DFT results

| formula | case | functional | remark | result |
|---|---|---|---|---|
| homogeneous gas reaction in which MoO<sub>2</sub>F<sub>2</sub> and SiH(CH<sub>3</sub>)<sub>3</sub> swap ligands to yield MoH(O)<sub>2</sub>F and SiF(CH<sub>3</sub>)<sub>3</sub> | - | transition-state theory with Eckart tunneling on ωB97M-V//ωB97X-D3(BJ) | not checked against measurements | log10 of the high-pressure-limit rate constant (cm³ molecule⁻¹ s⁻¹) at 100 °C -21.0; log10 of the high-pressure-limit rate constant (cm³ molecule⁻¹ s⁻¹) at 200 °C -19.7; log10 of the high-pressure-limit rate constant (cm³ molecule⁻¹ s⁻¹) at 300 °C -18.8; log10 of the high-pressure-limit rate constant (cm³ molecule⁻¹ s⁻¹) at 400 °C -18.2 |
| gas-phase oxidative addition of GeH<sub>4</sub> at Pt(CH<sub>3</sub>)<sub>2</sub>(cod) to form PtH(GeH<sub>3</sub>)(CH<sub>3</sub>)<sub>2</sub>(cod) | cod: 1,5-cyclooctadiene | transition-state theory with Eckart tunneling on r2SCAN-D4//ωB97X-D3(BJ) | the same calculation in ωB97M-V missed its lab check on rates; may be far slower at low pressure | log10 of the high-pressure-limit rate constant (cm³ molecule⁻¹ s⁻¹) at 100 °C -23.3; log10 of the high-pressure-limit rate constant (cm³ molecule⁻¹ s⁻¹) at 200 °C -21.4; log10 of the high-pressure-limit rate constant (cm³ molecule⁻¹ s⁻¹) at 300 °C -20.2; log10 of the high-pressure-limit rate constant (cm³ molecule⁻¹ s⁻¹) at 400 °C -19.3 |
| gas-phase ligand exchange NiCl2 + Si(CH3)3(N(CH3)2) → Ni(N(CH3)2)Cl + SiCl(CH3)3 | - | transition-state theory with Eckart tunneling on PW6B95-D3(BJ)//ωB97X-D3(BJ) | not checked against measurements; the pair may be trapped as a complex | log10 of the high-pressure-limit rate constant (cm³ molecule⁻¹ s⁻¹) at 100 °C -18.5; log10 of the high-pressure-limit rate constant (cm³ molecule⁻¹ s⁻¹) at 200 °C -17.8; log10 of the high-pressure-limit rate constant (cm³ molecule⁻¹ s⁻¹) at 300 °C -17.3; log10 of the high-pressure-limit rate constant (cm³ molecule⁻¹ s⁻¹) at 400 °C -16.9 |
| the gas-phase abstraction Sn(CH3)4 + H → Sn(CH2)(CH3)3 + H2 | - | transition-state theory with Eckart tunneling on PBE0-D3(BJ)//ωB97X-D3(BJ) | - | log10 of the high-pressure-limit rate constant (cm³ molecule⁻¹ s⁻¹) at 100 °C -13.6; log10 of the high-pressure-limit rate constant (cm³ molecule⁻¹ s⁻¹) at 200 °C -12.9; log10 of the high-pressure-limit rate constant (cm³ molecule⁻¹ s⁻¹) at 300 °C -12.3; log10 of the high-pressure-limit rate constant (cm³ molecule⁻¹ s⁻¹) at 400 °C -11.9 |
| gas-phase ligand exchange CoCl2 + Al(N(CH3)2)3 → Co(N(CH3)2)Cl + Al(N(CH3)2)2Cl | - | transition-state theory with Eckart tunneling on r2SCAN-D4//ωB97X-D3(BJ) | not checked against measurements; in ωB97M-V at 300 °C it's limited by collisions, so only an upper bound; part of the path wasn't followed, so the barrier may be higher; overstated, as the saddle lies below the reactants; the pair may be trapped as a complex | log10 of the high-pressure-limit rate constant (cm³ molecule⁻¹ s⁻¹) at 100 °C -9.6; log10 of the high-pressure-limit rate constant (cm³ molecule⁻¹ s⁻¹) at 200 °C -9.5; log10 of the high-pressure-limit rate constant (cm³ molecule⁻¹ s⁻¹) at 300 °C -9.5; log10 of the high-pressure-limit rate constant (cm³ molecule⁻¹ s⁻¹) at 400 °C -9.5 |
| the gas-phase abstraction Ni(tmeda)Cl2 + F → Ni(CH3N(CH3)CH2CHN(CH3)CH3)Cl2 + HF | tmeda: tetramethylethylenediamine | transition-state theory with Eckart tunneling on PW6B95-D3(BJ)//ωB97X-D3(BJ) | not checked against measurements; in ωB97M-V at 300 °C it's limited by collisions, so only an upper bound; spin-contaminated; part of the path wasn't followed, so the barrier may be higher; overstated, as the saddle lies below the reactants | log10 of the high-pressure-limit rate constant (cm³ molecule⁻¹ s⁻¹) at 100 °C -9.3; log10 of the high-pressure-limit rate constant (cm³ molecule⁻¹ s⁻¹) at 200 °C -9.2; log10 of the high-pressure-limit rate constant (cm³ molecule⁻¹ s⁻¹) at 300 °C -9.2; log10 of the high-pressure-limit rate constant (cm³ molecule⁻¹ s⁻¹) at 400 °C -9.2 |
| gas-phase ligand exchange MoO2(acac)2 + SiH3N(CH3)2 → MoO2(N(CH3)2)(acac) + SiH3OC(CH3)(CHC(CH3)(O)) | acac: acetylacetonate | transition-state theory with Eckart tunneling on r2SCAN-D4//ωB97X-D3(BJ) | not checked against measurements | log10 of the high-pressure-limit rate constant (cm³ molecule⁻¹ s⁻¹) at 100 °C -27.9; log10 of the high-pressure-limit rate constant (cm³ molecule⁻¹ s⁻¹) at 200 °C -25.7; log10 of the high-pressure-limit rate constant (cm³ molecule⁻¹ s⁻¹) at 300 °C -24.2; log10 of the high-pressure-limit rate constant (cm³ molecule⁻¹ s⁻¹) at 400 °C -23.2 |
| gas-phase reaction Ru(C2H5)Cp(CO)2 + SiH(OSiH3)3 → RuH(C2H5)(CO)2 + Si(OSiH3)3(cyclo[CHCHCHCHCH]) | second reactant: a molecular model of a hydride; surface modeled: silica | transition-state theory with Eckart tunneling on PBE0-D3(BJ)//ωB97X-D3(BJ) | not checked against measurements | log10 of the high-pressure-limit rate constant (cm³ molecule⁻¹ s⁻¹) at 100 °C -41.7; log10 of the high-pressure-limit rate constant (cm³ molecule⁻¹ s⁻¹) at 200 °C -36.5; log10 of the high-pressure-limit rate constant (cm³ molecule⁻¹ s⁻¹) at 300 °C -33.0; log10 of the high-pressure-limit rate constant (cm³ molecule⁻¹ s⁻¹) at 400 °C -30.6 |
| the gas-phase oxidative addition Ru(CH2CHCHCH2)(CO)2 + CH3OH → RuH(CH2CHCHCH2)(CH3O)(CO)2 | - | transition-state theory with Eckart tunneling on PW6B95-D3(BJ)//ωB97X-D3(BJ) | the same calculation in ωB97M-V missed its lab check on rates; part of the path wasn't followed, so the barrier may be higher; may be far slower at low pressure | log10 of the high-pressure-limit rate constant (cm³ molecule⁻¹ s⁻¹) at 100 °C -28.4; log10 of the high-pressure-limit rate constant (cm³ molecule⁻¹ s⁻¹) at 200 °C -25.6; log10 of the high-pressure-limit rate constant (cm³ molecule⁻¹ s⁻¹) at 300 °C -23.7; log10 of the high-pressure-limit rate constant (cm³ molecule⁻¹ s⁻¹) at 400 °C -22.4 |
| the gas-phase silylation SiBr4 + SiHCl3 → SiBr3SiCl3 + HBr | - | transition-state theory with Eckart tunneling on r2SCAN-D4//ωB97X-D3(BJ) | not checked against measurements | log10 of the high-pressure-limit rate constant (cm³ molecule⁻¹ s⁻¹) at 100 °C -50.2; log10 of the high-pressure-limit rate constant (cm³ molecule⁻¹ s⁻¹) at 200 °C -42.7; log10 of the high-pressure-limit rate constant (cm³ molecule⁻¹ s⁻¹) at 300 °C -37.8; log10 of the high-pressure-limit rate constant (cm³ molecule⁻¹ s⁻¹) at 400 °C -34.3 |
| gas-phase oxidative-addition pathway from MoBr<sub>4</sub> + CH<sub>4</sub> to MoH(CH<sub>3</sub>)Br<sub>4</sub> | - | transition-state theory with Eckart tunneling on ωB97M-V//ωB97X-D3(BJ) | this method missed its lab check on rates; needs a change of spin, so may be far slower; may be far slower at low pressure | log10 of the high-pressure-limit rate constant (cm³ molecule⁻¹ s⁻¹) for the singlet pathway at 100 °C -45.0; log10 of the high-pressure-limit rate constant (cm³ molecule⁻¹ s⁻¹) for the singlet pathway at 200 °C -38.1; log10 of the high-pressure-limit rate constant (cm³ molecule⁻¹ s⁻¹) for the singlet pathway at 300 °C -33.6; log10 of the high-pressure-limit rate constant (cm³ molecule⁻¹ s⁻¹) for the singlet pathway at 400 °C -30.4 |
| SiH<sub>2</sub>I<sub>2</sub> + CH<sub>3</sub>CH<sub>2</sub>OH → SiH<sub>2</sub>IOCH<sub>2</sub>CH<sub>3</sub> + HI (gas-phase protonolysis) | - | transition-state theory with Eckart tunneling on PBE0-D3(BJ)//ωB97X-D3(BJ) | the same calculation in ωB97M-V missed its lab check on rates | log10 of the high-pressure-limit rate constant (cm³ molecule⁻¹ s⁻¹) at 100 °C -17.8; log10 of the high-pressure-limit rate constant (cm³ molecule⁻¹ s⁻¹) at 200 °C -17.2; log10 of the high-pressure-limit rate constant (cm³ molecule⁻¹ s⁻¹) at 300 °C -16.8; log10 of the high-pressure-limit rate constant (cm³ molecule⁻¹ s⁻¹) at 400 °C -16.5 |
| protolytic ligand substitution of Ti(CH₃)Cl₃(g) with (CH₃)₂NNH₂(g) that produces Ti(CH₃N(CH₃)NH)(CH₃)Cl₂(g) and releases HCl(g) | - | transition-state theory with Eckart tunneling on PW6B95-D3(BJ)//ωB97X-D3(BJ) | the same calculation in ωB97M-V missed its lab check on rates | log10 of the high-pressure-limit rate constant (cm³ molecule⁻¹ s⁻¹) at 100 °C -19.2; log10 of the high-pressure-limit rate constant (cm³ molecule⁻¹ s⁻¹) at 200 °C -18.5; log10 of the high-pressure-limit rate constant (cm³ molecule⁻¹ s⁻¹) at 300 °C -18.0; log10 of the high-pressure-limit rate constant (cm³ molecule⁻¹ s⁻¹) at 400 °C -17.6 |
| the gas-phase protolysis Rh(hfac)(CO)2 + CH3CH(CH3)OH → Rh(CH3CH(CH3)O)(CO)2 + Hhfac | Hhfac: hexafluoroacetylacetone (enol), hfac: hexafluoroacetylacetonate | transition-state theory with Eckart tunneling on r2SCAN-D4//ωB97X-D3(BJ) | the same calculation in ωB97M-V missed its lab check on rates; a lower saddle may exist | log10 of the high-pressure-limit rate constant (cm³ molecule⁻¹ s⁻¹) at 100 °C -34.4; log10 of the high-pressure-limit rate constant (cm³ molecule⁻¹ s⁻¹) at 200 °C -30.4; log10 of the high-pressure-limit rate constant (cm³ molecule⁻¹ s⁻¹) at 300 °C -27.8; log10 of the high-pressure-limit rate constant (cm³ molecule⁻¹ s⁻¹) at 400 °C -26.0 |
| the gas-phase abstraction Ir(Me-amd)(CO)2 + OH → Ir(CH3NC(CH2)NCH3)(CO)2 + H2O | Me-amd: N,N'-dimethylacetamidinate | transition-state theory with Eckart tunneling on r2SCAN-D4//ωB97X-D3(BJ) | not checked against measurements; overstated, as the saddle lies below the reactants | log10 of the high-pressure-limit rate constant (cm³ molecule⁻¹ s⁻¹) at 100 °C -9.5; log10 of the high-pressure-limit rate constant (cm³ molecule⁻¹ s⁻¹) at 200 °C -10.3; log10 of the high-pressure-limit rate constant (cm³ molecule⁻¹ s⁻¹) at 300 °C -11.0; log10 of the high-pressure-limit rate constant (cm³ molecule⁻¹ s⁻¹) at 400 °C -11.4 |
| gas-phase abstraction Rh(cod)Cp + F → Rh(cyclo[CH2CH2CHCHCH2CHCHCH])Cp + HF | cod: 1,5-cyclooctadiene | transition-state theory with Eckart tunneling on PW6B95-D3(BJ)//ωB97X-D3(BJ) | not checked against measurements; in ωB97M-V at 300 °C it's limited by collisions, so only an upper bound; overstated, as the saddle lies below the reactants | log10 of the high-pressure-limit rate constant (cm³ molecule⁻¹ s⁻¹) at 100 °C -9.3; log10 of the high-pressure-limit rate constant (cm³ molecule⁻¹ s⁻¹) at 200 °C -9.2; log10 of the high-pressure-limit rate constant (cm³ molecule⁻¹ s⁻¹) at 300 °C -9.2; log10 of the high-pressure-limit rate constant (cm³ molecule⁻¹ s⁻¹) at 400 °C -9.2 |